bare Ru(0001), reaction RuO4 → RuO3* + O* at a full inhibitor layer of ethanol (bound by EtOH → C2H5O* + ½ H2; 5.7 per nm²), 1.57 nm² cell, gas at 10 Pa by transition-state theory on rev-vdW-DF2//r²SCAN+rVV10 (remark: not checked against measurements; a higher saddle may lie on the way; from a constrained structure, not a true saddle; its electronic state is in doubt; the adsorbed precursor is ionized, so this holds only at about one per cell; the inhibitors move aside, over an unknown barrier; with estimated vibrations) => log10 of the net turnover frequency in s⁻¹ at 150 °C, neglecting competing reactions 4.3, log10 of the net turnover frequency in s⁻¹ at 250 °C, neglecting competing reactions 4.3, log10 of the net turnover frequency in s⁻¹ at 350 °C, neglecting competing reactions 4.2
amorphous Si3N4 with 4.3 NH2 and 4.3 NH per nm², reaction RuCpEt(CO)2 → RuC9H10O2* (in which the surface's Si-N bond parts; RuCpEt(CO)2 = dicarbonyl(cyclopentadienyl)(ethyl)ruthenium) at a full inhibitor layer of acetic acid (bound by AcOH + NH2* → C2H3O2* + NH3; 4.3 per nm²), less one molecule per cell,, 1.16 nm² cell, gas at 10 Pa by transition-state theory on optB88-vdW//r²SCAN+rVV10 (remark: not checked against measurements; its edge-sharing tetrahedra may be unusually reactive; one patch of a glass that a learned potential made; the product can fall back, so it assumes a further step that takes 1 s; the slab has a lower form; with estimated vibrations) => log10 of the net turnover frequency in s⁻¹ at 150 °C, neglecting competing reactions -9.5, log10 of the net turnover frequency in s⁻¹ at 250 °C, neglecting competing reactions -8.4, log10 of the net turnover frequency in s⁻¹ at 350 °C, neglecting competing reactions -8.9
model SiOCH: methylated a-SiO2, 2.8 Si-CH3 nm⁻², 1.4 OH nm⁻², reaction C-H* + RuO4 → C-(RuO4·H)* at a full inhibitor layer of butylphosphonic acid (bound by BuPO3H2 + OH* → PC4H10O3* + H2O; 0.7 per nm²), 1.45 nm² cell, gas at 10 Pa by transition-state theory on HSE06-D3(BJ)//r²SCAN+rVV10 (remark: not checked against measurements; one patch of a glass that a learned potential made; the slab may have a lower form; with estimated vibrations) => log10 of the net turnover frequency in s⁻¹ at 150 °C, neglecting competing reactions -8.2, log10 of the net turnover frequency in s⁻¹ at 250 °C, neglecting competing reactions -6.5, log10 of the net turnover frequency in s⁻¹ at 350 °C, neglecting competing reactions -5.4
bare W(110) surface, reaction HfCp(NMe2)3 → C11H22HfN3* + H* (by C-H scission; HfCp(NMe2)3 = (cyclopentadienyl)tris(dimethylamido)hafnium) at a full inhibitor layer of methanethiol (bound by MeSH → CH3S* + ½ H2; 8.1 per nm²), 1.48 nm² cell, gas at 10 Pa by transition-state theory on rev-vdW-DF2//r²SCAN+rVV10 (remark: not checked against measurements; a product has no bond to the surface, and might desorb; with estimated vibrations) => log10 of the net turnover frequency in s⁻¹ at 150 °C, neglecting competing reactions -41.1, log10 of the net turnover frequency in s⁻¹ at 250 °C, neglecting competing reactions -34.6, log10 of the net turnover frequency in s⁻¹ at 350 °C, neglecting competing reactions -30.2
amorphous Al2O3 surface bearing 7.2 OH groups per nm², reaction Mo(PhEt)2 → Mo(PhEt)* + PhEt (Mo(PhEt)2 = bis(ethylbenzene)molybdenum), 2.22 nm² cell, gas at 10 Pa by transition-state theory on optB88-vdW//r²SCAN+rVV10 (remark: r2SCAN+rVV10 missed its lab check on sticking probabilities; a lower path may exist; one patch of a glass that a learned potential made; other bonds change too; the saddle may be that of another motion; the slab has a lower form; with estimated vibrations) => log10 of the net turnover frequency in s⁻¹ at 150 °C, neglecting competing reactions -13.7, log10 of the net turnover frequency in s⁻¹ at 250 °C, neglecting competing reactions -10.9, log10 of the net turnover frequency in s⁻¹ at 350 °C, neglecting competing reactions -9.5, log10 of the net turnover frequency in s⁻¹ at 450 °C, neglecting competing reactions -8.4
bare Mo(110), reaction MoOF4 → MoOF3* + F* at a full inhibitor layer of acetylacetone (enol) (bound by Hacac → C5H7O2* + ½ H2; 3.3 per nm²), less one molecule per cell,, 1.54 nm² cell, gas at 10 Pa by transition-state theory on r²SCAN+rVV10 (remark: not checked against measurements; an upper limit; with estimated vibrations) => log10 of the net turnover frequency in s⁻¹ at 250 °C, neglecting competing reactions 4.2, log10 of the net turnover frequency in s⁻¹ at 400 °C, neglecting competing reactions 4.2, log10 of the net turnover frequency in s⁻¹ at 550 °C, neglecting competing reactions 4.1